{"formula": "CdAsP", "sg": "C2", "xc": "GGA-PBEsol", "formation energy from the elements [eV/atom]": 0.1}